transition-state theory on optB88-vdW//r2SCAN+rVV10 gives HfCl4 adsorbed on a full inhibitor layer of hexanethiol (bound by HexSH → C6H13S* + ½ H2; 6.1 per nm²), less one molecule per cell, on bare Cu(111) (1.48 nm² cell, gas at 10 Pa) (remark: not checked against measurements; with estimated vibrations) a lg θeq for molecular adsorption at 250 °C, with no reactions considered of -7.2.
transition-state theory on rev-vdW-DF2//r2SCAN+rVV10 predicts that MoOF4 adsorbed on TiN(111) capped by 1 ML O in the next-layer N positions, with one in three O bearing H (at a gas pressure of 10 Pa, in a 0.93 nm² simulation cell) (remark: not checked against measurements; crowded by its periodic images; the adsorbed molecule is an ion) has a lg θeq for molecular adsorption at 250 °C, with no reactions considered of -0.4.
transition-state theory on r2SCAN+rVV10 gives ethanethiol adsorbed on amorphous Al2O3 with 7.2 OH per nm² (1.11 nm² cell, gas at 10 Pa) (remark: not checked against measurements; one patch of a glass that a learned potential made; the slab has a lower form) a lg θeq for molecular adsorption at 250 °C, with no reactions considered of -5.6.
transition-state theory on optB88-vdW//r2SCAN+rVV10 gives tetrakis(dimethylamido)hafnium adsorbed on a full inhibitor layer of 3-hexyne (bound by hexyne → C6H9* + H*; 2.6 per nm²) on bare TiSi2 (C54) (001) (at a gas pressure of 10 Pa, in a 1.57 nm² simulation cell) (remark: not checked against measurements; the slab has a lower form; with estimated vibrations) a lg θeq for molecular adsorption at 250 °C, with no reactions considered of -8.1.
transition-state theory on HSE06-D3(BJ)//r2SCAN+rVV10 predicts that tricarbonyl(trimethylenemethane)ruthenium adsorbed on a full inhibitor layer of tris(dimethylamino)(methyl)silane (bound by SiMe(NMe2)3 + H* → SiC5H15N2* + C2H7N; 1.4 per nm²) on a-SiO2 with a surface OH coverage of 4.1 per nm² (at a gas pressure of 10 Pa, in a 1.45 nm² simulation cell) (remark: not checked against measurements; one patch of a glass that a learned potential made; the slab has a lower form; with estimated vibrations) has a lg θeq for molecular adsorption at 250 °C, with no reactions considered of -7.8.
transition-state theory on rev-vdW-DF2//r2SCAN+rVV10 predicts that MoCl5 adsorbed on a full inhibitor layer of aniline (bound by aniline + OH* → C6H6N* + H2O; 4.2 per nm²), less one molecule per cell, on a-HfO2 with a surface OH coverage of 6.7 per nm² (at a gas pressure of 10 Pa, in a 1.19 nm² simulation cell) (remark: not checked against measurements; one patch of a glass that a learned potential made; with estimated vibrations) has a lg θeq for molecular adsorption at 400 °C, with no reactions considered of -6.8.
transition-state theory on rev-vdW-DF2//r2SCAN+rVV10 gives MoO2Cl2 adsorbed on a full inhibitor layer of acetic acid (bound by AcOH → C2H3O2* + ½ H2; 7.4 per nm²) on pristine W(110) (at a gas pressure of 10 Pa, in a 1.48 nm² simulation cell) (remark: not checked against measurements; the adsorbed precursor is ionized, so this holds only at about one per cell; with estimated vibrations) a lg θeq for molecular adsorption at 400 °C, with no reactions considered of -7.9.
transition-state theory on rev-vdW-DF2//r2SCAN+rVV10 gives butanethiol adsorbed on Ru(0001) + (2×2)-O_hcp at θ = 1/4 (at a gas pressure of 10 Pa, in a 1.01 nm² simulation cell) (remark: not checked against measurements) a lg θeq for molecular adsorption at 250 °C, with no reactions considered of 0.0.